Simulation summary

With DFT (PBE), we obtain for CoNi₂PdGe₂Si₂ (#6) a mean distance from Ni to its 10 nearest neighbours of 2.571 Å and a mean distance from Pd to its 10 nearest neighbours of 2.657 Å.
Calculations on Pt6NiPdSi8 (Pm) with DFT (PBE) yield a mean distance from Ni to its 10 nearest neighbours of 2.609 Å and a mean distance from Pd to its 10 nearest neighbours of 2.684 Å.
Calculations on Ni2Pt2GeSi3 (Pm) with DFT (PBE) yield a mean distance from Ni to its 10 nearest neighbours of 2.620 Å and a mean distance from Pt to its 10 nearest neighbours of 2.630 Å.
Calculations on NiPt7GeSi7 (Pm) with DFT (PBE) yield a mean distance from Ni to its 10 nearest neighbours of 2.610 Å and a mean distance from Pt to its 10 nearest neighbours of 2.697 Å.
With DFT (PBEsol), we obtain for Pt₄NiPd₃Si₈ (#6) a mean distance from Ni to its 10 nearest neighbours of 2.572 Å and a mean distance from Pd to its 10 nearest neighbours of 2.648 Å.
With DFT (PBEsol), we obtain for Pt₆CoNiSi₈ (#8) a mean distance from Ni to its 10 nearest neighbours of 2.588 Å and a mean distance from Co to its 10 nearest neighbours of 2.563 Å.